InP, N_i defect / r²SCAN+rVV10 with HSE06 band edges (remark: a lower state may be missing) / charge-state transition level (+/0) referenced to the VBM: 0.50 eV / donor ionization energy (+/0): 0.91 eV
the gas-phase dissociative ionization e⁻ + In(allyl) → In + allyl⁺ + 2 e⁻ / CCSD(T)//ωB97X-D3(BJ) (remark: not checked against measurements; a structure keeps a stray imaginary mode) / thermodynamic threshold (T = 0 K): 10.00 eV
low-density a-InGaZnO4 (ρ = 5.53 g/cm³), O atom (bonded to 1 In, 1 Ga and 1 Zn; to 2 In, 1 Ga and 1 Zn without the defect; 3.38 Å from the defect) at an O vacancy holding one H (charge -1; as H on metal; the missing O was bonded to 3 In and 1 Ga; nearest metals Zn at 1.4 Å, In at 1.8 Å, In at 2.3 Å, Ga at 3.0 Å and Ga at 3.5 Å) / r²SCAN (remark: not checked against measurements; a learned potential made the glass; metals trap two of the electrons, and in HSE06 such forms are almost never as stable as charge +1; includes a lasting rearrangement of the glass; without the cell's charged background, about 0.2 eV higher per unit of positive charge; with the core hole its sign may differ) / initial-state O 1s core-level binding energy shift relative to the O average in the defect-free film: 0.26 eV / O 1s binding energy shift in the initial-state approximation, relative to the same atom without the defect: -0.24 eV
post-reaction complex of the ligand exchange PtF6 + AlH3 → PtHF5 + AlH2F in the gas phase, triplet / ωB97X-D3(BJ) / net spin population on the first reactant fragment: 1.05
perovskite-phase BaZrO3, (001) film at +3% biaxial strain, space group Ima2 / r²SCAN+rVV10 (remark: not checked against measurements; its symmetry isn't settled) / O contribution to the valence band maximum: 0.99 / CBM Zr fraction: 0.89 / CBM Ba fraction: 0.07
the gas-phase ligand exchange TaBr5 + SiH2Cl2 → TaHBr4 + SiHBrCl2 / ωB97M-V//ωB97X-D3(BJ) (remark: not checked against measurements) / molar reaction enthalpy Δ_rH at T = 298 K: 19.6 kJ mol⁻¹ / Gibbs free energy of reaction at 100 °C and 1 bar: 12.1 kJ mol⁻¹ / Gibbs free energy of reaction at 200 °C and 1 bar: 10.0 kJ mol⁻¹ / Gibbs free energy of reaction at 300 °C and 1 bar: 7.8 kJ mol⁻¹ / Gibbs free energy of reaction at 400 °C and 1 bar: 5.6 kJ mol⁻¹
Cl-precovered Rh(111) (6.0 Cl per nm²) with adsorbed N2H4, 1.01 nm² cell / RPBE//rev-vdW-DF2 (remark: the same calculation in rev-vdW-DF2 missed its lab check on clean surfaces) / adsorption energy E_ads (negative = bound): -0.72 eV / change in adsorption energy relative to the clean surface (positive = weaker binding): -0.12 eV
wurtzite Al0.75Sc0.25N:Zr with 6.25% cation-site substitution and 2.08% of cation sites vacant for charge compensation, (0001) film at 0% biaxial strain, one quasi-random Al32Sc12Zr3N48 cell / r²SCAN+rVV10 (remark: not checked against measurements) / piezoelectrically stiffened longitudinal sound velocity along the c axis: 8.79 km s⁻¹
O-deficient Sc-doped monoclinic HfO2 (P21/c), 6.25% of cations replaced by Sc, 1.56% of O sites vacant to balance the dopant and 1.56% more vacant and uncompensated, stress-free, one quasi-random Hf30Sc2O62 cell / LDA (remark: not checked against measurements) / pseudocubic lattice parameter, shortest axis: 5.051 angstrom / intermediate pseudocubic lattice parameter: 5.130 angstrom / pseudocubic long-axis length: 5.209 angstrom
NO* → N* + O* on Al/Co-terminated CoAl(110) / r²SCAN+rVV10//rev-vdW-DF2 (remark: not checked against measurements; the slab's lower magnetic state isn't used) / surface reaction energy ΔE, each adsorbate in its own cell: -2.55 eV
gaseous ZrCp⁻, triplet, anion of: (cyclopentadienyl)zirconium / ωB97M-V//ωB97X-D3(BJ) (remark: spin-contaminated) / electronic energy of the quintet relative to the triplet: 0.37 eV
AlN (P63mc), recoil event initiated on the nitrogen sublattice, wurtzite structure, bonded to 4 Al, 192-atom cell at 0 K, kicked about 3° off [000-1], 3° from pointing at a bonded neighbour, on a line that passes 0.1 Å from the Al atom 1.9 Å ahead, one trajectory after a recoil of 117 eV / HSE06 on r²SCAN geometries (remark: not checked against measurements) / trajectory maximum of E_pot − E_pot(perfect crystal): 78.35 eV
O vacancy decorated with 2 H atoms near the amorphous HfO2/amorphous InGa3Zn2O8 interface, 6.3 Å into the amorphous InGa3Zn2O8 from interface 1 / TASK (remark: one site in one model; the glass itself may hold the carrier; the passivant doesn't stay bonded at the defect; a nearby site is lower; a lower state of another sort isn't counted; the defect moves or rebonds away from this site; includes a wider rearrangement of the stack; the same calculation in HSE06 missed its lab check) / thermodynamic charge-state transition energy (+4/+2) measured from the valence band top of amorphous InGa3Zn2O8: 1.76 eV
Ru (P63/mmc), Cr replacing Ru at the 1/3⟨11-20⟩(0001) edge dislocation, Burgers vector 1/3⟨11-20⟩, line along ⟨1-100⟩, glide plane (0001), one defect per 9.3 Å of line / PBEsol (remark: the same calculation in r2SCAN missed its lab check in other metals) / defect–dislocation binding energy, positive for attraction: 0.38 eV
SiO2 (amorphous, 4.1 surface OH per nm²), reacted SO2 (inserted into a surface Si-O bond), coverage 0.69 per nm² / r²SCAN on r²SCAN+rVV10 geometries (remark: one small patch, and a learned potential made the glass; the surface is metastable, as it has a lower form; other products may be lower) / vacuum-level shift upon adsorption (vs. the adsorbate-free surface): -0.13 eV
unsupported (101) nanosheet comprising 8 cationic layers of orthorhombic Pca21-ZrO2, polar axis c, at +3% biaxial strain, bare / r²SCAN+rVV10 (remark: this method missed its lab check; it may have no barrier to the lower form; only metastable) / (d_1,2 − d_bulk)/d_bulk for cation planes numbered from the +P face: -29.2 % / (d_2,3 − d_bulk)/d_bulk for cation planes numbered from the +P face: 16.4 % / (d_3,4 − d_bulk)/d_bulk for cation planes numbered from the +P face: -8.9 % / (d_4,5 − d_bulk)/d_bulk for cation planes numbered from the +P face: 3.9 % / (d_5,6 − d_bulk)/d_bulk for cation planes numbered from the +P face: -4.0 % / (d_6,7 − d_bulk)/d_bulk for cation planes numbered from the +P face: 0.9 %
a-Al2O3 with an OH site density of 7.2 sites/nm², reaction Mo(CO)6 → Mo(CO)5* + CO at a full inhibitor layer of 1,2,4-triazole (bound by triazole + OH* → C2H2N3* + H2O; 2.7 per nm²), 1.11 nm² cell / rev-vdW-DF2//r²SCAN+rVV10 (remark: not checked against measurements; one patch of a glass that a learned potential made; the slab has a lower form) / saddle-point energy relative to the isolated reactants: 0.90 eV / activation barrier from the adsorbed state: 1.54 eV / ΔE_rxn (separated reactants → adsorbed products): 0.51 eV / ΔE_r for non-interacting reactants going to non-interacting products: 0.77 eV
β-Si3N4 (P63/m), vacancy of N next to interstitial H, charge -1, spin 1/2, on the N site with 3 Si at a mean 1.74 Å, about C1 symmetry, nucleus: Si with 3 N at 1.79 to 1.82 Å, 2.79 Å from the atom with the most spin / DD-PBE0 on HSE06 geometries (remark: this charge is never the stable one; the isotropic part lacks core polarization) / Fermi-contact hyperfine coupling a for silicon-29: 46.7 MHz / axial spin-dipolar term b of the ²⁹Si A-tensor (A∥ = a_iso + 2b): -11.6 MHz
amorphous In-Ga-Zn-O (In:Ga:Zn = 5:1:6), O atom (neighbours Zn at 1.99 Å (which has 4 O), Zn at 2.05 Å (4 O), In at 2.12 Å (5 O), In at 2.20 Å (6 O)), defect-free, quenched sample 1, 1 eV broadening, energy scale calibrated to ZnO's measured peak / r²SCAN with a full core hole (remark: such values missed their lab check; a learned potential made the glass) / O K-edge onset energy (σ = 0.25 Mb): 531.92 eV / E_centroid (O K-edge XAS, 528–548 eV): 538.46 eV / position of the 1st of 2 absorption peaks at the O K edge: 534.3 eV / energy of the 2nd of 2 maxima in the oxygen K-edge X-ray absorption spectrum: 538.5 eV
C on O's site in a stack of amorphous Al2O3 between TiN(001) electrodes, 2.1 Å from the electrode's outer plane at interface 1, at a site bonded to 3 Al + 1 Ti, 8.6×10¹³ per cm² / LAK (remark: one site in one model; includes a wider rearrangement of the stack; only its sign was checked against measurements) / electron barrier shift (positive for an increase in effective work function): 0.34 eV
the reaction SiClN(C(CH3)(NCH(CH3)2))(CH(CH3)2)* → SiN(C(CH3)(NCH(CH3)2))(CH(CH3)2)* + Cl* on Ni-terminated δ-Ni2Si(100) (axes b < a < c) / rev-vdW-DF2 / Si–Cl distance in the transition state, breaking bond: 2.46 angstrom / absolute value of the transition-state imaginary frequency, frozen slab: 32 cm^-1 / transition-state net Bader charge of the adsorbate: 0.23 e / ZPE difference between transition state and initial state: -0.01 eV
amorphous In2O3 (a-In2O3), O atom (bonded to 4 In; 2.78 Å from the defect) (the higher in coupling of 2 such) at interstitial H (charge -1; as H on metal; nearest metals In at 1.8 Å, In at 2.3 Å, In at 2.5 Å, In at 2.5 Å and In at 3.2 Å) / r²SCAN (remark: such values missed their lab check; a learned potential made the glass; usually not the lowest form at this charge) / oxygen-17 quadrupolar coupling C_Q: 4.14 MHz / electric field gradient asymmetry parameter: 0.27
H interstitial defect in the vicinity of the monoclinic HfO2(001)/a-SiO2 interface, 3.4 Å into the amorphous SiO2 from interface 2, bonded to 1 O at charge +1, bonded to 1 Si at charge -1 / HSE06 (remark: one site in one model; a metastable level; its depth differs with its charge; this method missed its lab check; includes rebonding) / ΔQ = (Σ m_i ΔR_i²)^½ between charge states +1 and 0: 4.2 amu^½ Å
gas-phase reaction Al(N(CH3)2)2(MeCp) → Al(N(CH3)2)(CH3N)(MeCp) + CH3 / ωB97M-V//PBE0-D3(BJ) (remark: not checked against measurements) / enthalpy change for the reaction at 298 K: 345.9 kJ mol⁻¹
H2O2 adsorbed on the clean C54 TiSi2(001) surface, coverage 0.64 per nm², reacted: split into OH (on Ti) and OH (on Si and Ti), 1 O-O bond opened / r²SCAN+rVV10 (remark: not checked against measurements; the thin slab distorts; the surface is metastable, as it has a lower form; other products may be lower) / energy change on reactive adsorption of the gas-phase molecule (negative if exothermic): -6.66 eV
amorphous Ti42Si8N50, without spin / r²SCAN (remark: not checked against measurements; a learned potential made the glass) / mass density: 4.37 g/cm3 / density of states at the Fermi level: 0.34 states/(eV atom)
Al2O3/GaN(0001) interface, Al atom (bonded to 5 O at 1.82 to 1.93 Å; 2.3 Å from the defect's centre; 4.2 Å into the amorphous Al2O3 from the interface at the N face (000-1) of GaN) at interstitial H (charge +1; 3.5 Å into the amorphous Al2O3 from the interface at the N face (000-1) of GaN) in a stack / r²SCAN ΔSCF on HSE06 geometries (remark: atoms' shifts narrowly missed their lab check; one small model of the interface; the glass has partly ordered; includes a wider rearrangement of the stack; the frozen core made Al's shifts 12% off in test molecules) / Al 2p CLS vs. mean BE inside defect-free a-Al2O3: 0.77 eV
amorphous In-Ga-Zn oxide (In:Ga:Zn = 10:1:1), H atom (neighbours Zn at 1.83 Å (which has 5 O), In at 2.44 Å (5 O); nearest O at 2.24 and 2.49 Å) with the most spin in its sphere at interstitial H (charge 0; as H on metal; nearest metals Zn at 1.8 Å, In at 2.4 Å, Ga at 2.7 Å, In at 3.0 Å and Ga at 3.1 Å) / r²SCAN (remark: a learned potential made the glass; this form is never the stable one in HSE06) / s-like net spin within the atom's PAW radius: 0.268 electrons
gas-phase dissociation SiCpMe2 → SiCpMe + CH3 / PBE0-D3(BJ)//ωB97X-D3(BJ) (remark: not checked against measurements) / BDE(0 K): 2.19 eV
a shorted capacitor of polar (Pca21) Hf0.5Zr0.5O2 (111) between Ru(0001) electrodes, 6 cation planes thick, ordered alloy, hcp Ru strained to fit the film, abrupt single-domain model, polarization counted from cubic fluorite, with 1/2 O removed and 1/2 N added for each outermost cation at its top interface, polarized toward the top interface / PBEsol with a finer k-mesh on r²SCAN+rVV10 geometries (remark: the same calculation in HSE06 missed its lab check) / conduction-band offset from the electrode Fermi level (P away from the interface): 1.51 eV / electron Schottky barrier height with polarization pointing toward the interface: 1.40 eV / hole barrier Φ_h at the interface with negative bound polarization charge: 2.50 eV / hole injection barrier at the electrode to which the polarization points: 2.62 eV
Σ75 (7-51)[11-2] symmetric tilt grain boundary in rock-salt TiN / PBEsol (remark: not checked against measurements) / W_sep (work of separation): 3.29 J/m2
step in which adsorbed NbBr5 and adsorbed SiCl3 react to give adsorbed NbBr4 and adsorbed SiBrCl3 on Si-terminated NbSi2(10-12) / RPBE//rev-vdW-DF2 (remark: this method puts whole depositions too far uphill) / surface reaction energy ΔE, each adsorbate in its own cell: -0.26 eV